First-principles data

A freestanding sheet of NbCoS4 (uniaxial ε = +0.5% along the shortest lattice translation) was studied in PBE, where its strain energy per atom equals 0.141 meV/atom and its 2D uniaxial stress σ (positive in tension) equals 0.463 N/m.
Within PBEsol, a freestanding sheet of InTe is found to have an electron affinity (EA) of 3.81 eV.
Within SevenNet-0 (machine-learned potential), Ce2SnSiO8 (I-4m2) (+2% biaxial strain in the (110) plane, other dimensions held) (remark: without LO-TO splitting) is found to have a maximum zone-center phonon frequency (no LO-TO splitting) of 782 cm⁻¹.
GaFe3Mn3Si (R3m) was studied in LAK, where its magnetic moment per atom equals 1.85 μB/atom.
corundum-type Ti2O3 (R-3c) was studied in revPBE (remark: doubtful), where its near-Fermi-level density of states (DOS, window half-width ≈ 0.2 eV) equals 0.404 states/eV per atom.
Within PBEsol, ZnSiN2 (R3m) (under uniaxial strain of -1.5% in the [11-20] direction) is found to have a lattice constant a of 3.060 Å, a unit-cell parameter c of 15.53 Å, a mass density of 4.856 g/cm3, an average nearest-neighbor distance ⟨dNN⟩ of 1.774 Å, a distance from nitrogen to the closest atom in its first coordination shell of 1.652 Å and a longest N–X distance (X = first-shell neighbor) of 2.091 Å.
Within LDA, SnVS3Se (P3m1) is found to have a near-Fermi-level density of states (DOS, window half-width ≈ 0.2 eV) of 0.469 states/eV per atom, a spin polarization ratio near the Fermi energy of 63.64 % and a maximum local spin moment of 1.143 Bohr magnetons.
Zr2CN (P4/mmm) (under uniaxial strain of +3% in the [001] direction) was studied in MACE-MPA-0 (machine-learned potential) (remark: without LO-TO splitting), where its maximum zone-center phonon frequency (no LO-TO splitting) equals 404 cm⁻¹.